DFT results

HSE06 on r2SCAN geometries gives the undissociated screw dislocation in AlAs in F-43m (Burgers vector 1/2⟨110⟩, line along ⟨110⟩, core structure: glide set, reconstructed with a double period, dipole array with cores 20 Å apart) (remark: the same calculation in r2SCAN missed its lab check) a core energy relative to the lowest-energy core structure in r2SCAN of 0.026 eV/Å.
HSE06 on r2SCAN geometries predicts that the threading edge (a-type) dislocation in InN in P63mc (Burgers vector 1/3⟨11-20⟩, line along [0001], glide plane (1-100), core structure: 5/7 ring, dipole array with cores 19 Å apart) (remark: the same calculation in r2SCAN missed its lab check; the cell has little or no gap, so it may not be converged; an electronic state is unsure) has a core energy relative to the lowest-energy core structure in r2SCAN of 0.004 eV/Å.
DFT (r2SCAN) predicts that the perfect 60° dislocation in Ge in Fd-3m (Burgers vector 1/2⟨110⟩, line along ⟨110⟩, glide plane (111), core structure: glide set, with a 5/7 ring and a single period, dipole array with cores 20 Å apart) (remark: this method missed its lab check; the cell has little or no gap, so it may not be converged; depends a little on where the elastic correction puts the line; the structures' cores lie at unlike spacings) has a core energy relative to the lowest-energy core structure in r2SCAN of 0.085 eV/Å.
HSE06 on r2SCAN geometries gives the vacancy Frank partial in GaP in F-43m (Burgers vector 1/3⟨111⟩, line along ⟨110⟩, fault plane (111), core structure: 5/7 ring, with every atom fourfold, dipole array with cores 16 Å apart) (remark: the same calculation in r2SCAN missed its lab check; the cell has little or no gap, so it may not be converged; the structures' cores lie at unlike spacings) a core energy relative to the lowest-energy core structure in r2SCAN, average of the Ga and P cores of 0.200 eV/Å.